DFT results

Zr2Mn3Ge (P63/mmc); r²SCAN; formation energy per atom -0.38 eV per atom
orthorhombic Sb<sub>2</sub>TeSe<sub>2</sub> (Pnma, No. 62); r2SCAN+D4; formation energy per atom -0.21 eV per atom
rhombohedral PtBaRa (R-3m, No. 166); r2SCAN+rVV10; formation energy per atom -0.63 eV per atom
Li5InO4 (Pbca); HSE06; formation energy per atom -1.82 eV per atom
rhombohedral Nb<sub>20</sub>Sc<sub>4</sub>S<sub>41</sub> (R3m, No. 160); r2SCAN+rVV10; formation energy per atom -1.44 eV per atom
monoclinic ReCuO<sub>4</sub> (P2/c, No. 13); r2SCAN+U+rVV10; formation energy per atom -1.50 eV per atom
PaVO5 (Pnma); r²SCAN; formation energy per atom -3.18 eV per atom
Co2NiSn6 (Immm); r²SCAN; formation energy per atom -0.02 eV per atom
rhombohedral NiFe<sub>3</sub>NbSc (R3m, No. 160); r²SCAN; formation energy per atom -0.12 eV per atom
cubic Ni<sub>2</sub>O (Pn-3m, No. 224); r²SCAN; formation energy per atom -0.45 eV per atom
Sr3Lu2Si3O12 (Ia-3d); r2SCAN+rVV10; formation energy per atom -3.48 eV per atom
Sm2NiSiI (P-6m2); r²SCAN; formation energy per atom -1.06 eV per atom
Cs2ZrSnTe4 (No. 10); r2SCAN+rVV10; formation energy per atom -1.00 eV per atom
tetragonal AlW<sub>2</sub>B<sub>2</sub> (P4<sub>2</sub>/nmc, No. 137); r²SCAN; formation energy per atom -0.34 eV per atom
triclinic Ti<sub>4</sub>Ge<sub>7</sub>TcF<sub>32</sub> (P1, No. 1); r2SCAN+U+rVV10; formation energy per atom -2.79 eV per atom
cubic Cd<sub>3</sub>Ni<sub>2</sub>Hf (Fd-3m, No. 227); r²SCAN; formation energy per atom -0.18 eV per atom